Computed values

MoW2Se3Te3 (Cm, monoclinic)
functional: DFT (LDA)
remark: doubtful: it includes the strain energy of another functional's geometry
E_mix (ref. MoSeTe and WSeTe, both R3m): -1.630 meV/atom